{"formula": "Mg6Ag2Ga", "sg": "P-3m1, trigonal", "case": "Ag_Mg^× center (next to 4 Ag, 3 Ga and 7 Mg), 36-atom supercell, referenced to the pure elements", "xc": "HSE06 hybrid DFT", "remark": "doubtful: it includes the strain energy of another functional's geometry", "E_f [eV]": 0.21}
{"formula": "Hg4ZnSe2Te3", "sg": "Imm2, orthorhombic", "case": "Se_i^× center, 30-atom supercell, referenced to the pure elements", "xc": "MACE-MPA-0 (machine-learned potential)", "E_f [eV]": 0.78}
{"formula": "Ga4Al2P3As3", "sg": "Pm, monoclinic", "case": "Al_As^× center (site 1 of 3), 24-atom supercell, referenced to the pure elements", "xc": "DFT (PBEsol)", "E_f [eV]": 3.29}
{"formula": "Sr9CaSi6", "sg": "C2/m, monoclinic", "case": "Si_i^× center, 32-atom supercell, referenced to the pure elements", "xc": "MACE-MPA-0 (machine-learned potential)", "E_f [eV]": 0.52}
{"formula": "Sc5Ir3", "sg": "P63/mcm, hexagonal", "case": "O_i^× center, 32-atom cell, Ir-rich growth conditions", "xc": "HSE06 hybrid DFT", "remark": "doubtful: it includes the strain energy of another functional's geometry", "E_f [eV]": -5.44}
{"formula": "NbMo3C2N2", "sg": "P-6m2, hexagonal", "case": "C_N^× center, 32-atom supercell, referenced to the pure elements", "xc": "mBEEF", "remark": "doubtful: it includes the strain energy of another functional's geometry", "E_f [eV]": 1.44}
{"formula": "W3MoRu12", "sg": "Pmm2, orthorhombic", "case": "W_Ru^× center (site 2 of 8), 32-atom supercell, referenced to the pure elements", "xc": "PET-OMAD-S (machine-learned potential)", "E_f [eV]": 0.61}
{"formula": "SrPb2Ti3O9", "sg": "Pm, monoclinic", "case": "V_O^× center (site 6 of 9), 30-atom supercell, referenced to the pure elements", "xc": "r2SCAN meta-GGA", "E_f [eV]": 5.45}
{"formula": "TiW", "sg": "R3, rhombohedral", "case": "V_Ti^× center (12-fold site), 32-atom cell, W-rich growth conditions", "xc": "HSE06 hybrid DFT", "remark": "doubtful: it includes the strain energy of another functional's geometry", "E_f [eV]": 3.29}
{"formula": "Ta6NbVC4", "sg": "P3m1, trigonal", "case": "Va_C^× center (site 2 of 4), 48-atom supercell, referenced to the pure elements", "xc": "DFT (PBEsol)", "E_f [eV]": 3.14}
{"formula": "ZrTi2V3C6", "sg": "P-1, triclinic", "case": "Va_Ti^× center, 24-atom supercell, referenced to the pure elements", "xc": "PET-OMat-S (machine-learned potential)", "E_f [eV]": 6.30}
{"formula": "Ga2AlBAs4", "sg": "P-42m, tetragonal", "case": "B_As^× center, 64-atom supercell, referenced to the pure elements", "xc": "HSE06 hybrid DFT", "remark": "doubtful: it includes the strain energy of another functional's geometry", "E_f [eV]": 3.31}